{"compound": "V₆Ge₂B", "space_group": "P6̄2m, hexagonal", "method": "r2SCAN", "resistivity times mean free path along worst axis [×10⁻¹⁶ Ω m²]": 29.2}
{"compound": "Ti₄C₂P", "space_group": "Cmcm, orthorhombic", "method": "r2SCAN", "resistivity times mean free path along worst axis [×10⁻¹⁶ Ω m²]": 33.2}